Computed values

[DFT-PBEsol] L10 PdPt in P4/mmm, (110) surface, 17.5 Å film: electron work function = 5.5 eV
[DFT-PBE] WP2 in Cmc21, (010) surface, 22.4 Å film: electron work function = 4.9 eV
[DFT-PBEsol] GdN in Fm-3m, (001) surface, 19.7 Å film: electron work function = 2.9 eV
[DFT-PBEsol] GaAlO3 in #160, atomically thin sheet, 2 monolayers (remark: doubtful): electron work function = 4.3 eV
[DFT-PBEsol] RbAgHfTe3 in P21/m, (010) surface, 6.2 Å film: electron work function = 4.3 eV
[DFT-PBE] Nb2CN(1 0 0) surface in #44, t_film = 6.0 Å: electron work function = 4.0 eV
[DFT-PBE] MoB4 in Immm, (110) surface, 10.1 Å film: electron work function = 5.0 eV
[HSE03] Nb2WVO8(0 1 0) surface in #35, t_film = 6.8 Å (remark: not the ground state; doubtful: this k-mesh is coarse for a metal): electron work function = 4.9 eV
[DFT-PBE] RuNi, (100)-oriented slab, approximately 8 Å thick, {111} in cubic notation, with copper replacing the outermost nickel: electron work function = 4.9 eV
[DFT-r2SCAN] HfMoN2(11-20) surface in #187, t_film = 4.5 Å: electron work function = 3.7 eV
[DFT-r2SCAN] NiSb2 in Pnnm, (010) surface, 12.8 Å film: electron work function = 4.6 eV
[DFT-r2SCAN] Sr2Pt2Cd(1 0 0) surface in #71, t_film = 6.8 Å: electron work function = 3.2 eV
[revPBE] FeB-type hafnium monosilicide(0 0 1) surface in #62, t_film = 5.2 Å: electron work function = 4.0 eV
[DFT-PBEsol] VNbC2(11-20) surface in #187, t_film = 4.5 Å: electron work function = 4.0 eV
[DFT-PBEsol] TiTa2Ru3 in P4/mmm, (101) surface, 8.7 Å film: electron work function = 4.1 eV
[DFT (LDA)] rocksalt cadmium monoxide(1 1 0) surface, t_film = 10.1 Å: electron work function = 5.0 eV
[DFT-PBE] TaRuNiAl(1 1 0) surface in #99, t_film = 4.3 Å: electron work function = 4.5 eV
[DFT-PBE] HfWN2(11-20) surface in #187, t_film = 8.8 Å: electron work function = 4.2 eV
[DFT-PBEsol] TaW, (100)-oriented slab, ~10 Å thick, outermost Ta replaced by Ti: electron work function = 3.8 eV
[DFT-PBEsol] WMoGe2Si2(1 1 0) surface in #12, t_film = 6.0 Å: electron work function = 4.9 eV
[DFT-PBEsol] δ′-Ti2N in I41/amd, (110) surface, 5.8 Å film: electron work function = 3.3 eV
[DFT (LDA)] RuNiGe2(1 0 0) surface in #31, t_film = 4.7 Å: electron work function = 4.9 eV
[DFT-PBE] Ga2AlB2P5(11-20) surface in #160, t_film = 5.4 Å: electron work function = 5.0 eV
[DFT-PBEsol] ZrPtGe2(1 0 0) surface in #31, t_film = 8.2 Å: electron work function = 4.2 eV